DFT results

- tetragonal strontium stannate: PBEsol ΔEf -2.32 eV atom⁻¹